ScH2 in Fm-3m, on the lattice of LuH2 by PET-OMAD-S (machine-learned potential) (remark: without LO-TO splitting) -> highest zone-center phonon frequency 1034 cm-1
tetragonal IrAgNiAl₃ in P4mm, No. 99 by PET-OMat-S (machine-learned potential) -> formation energy -0.55 eV/atom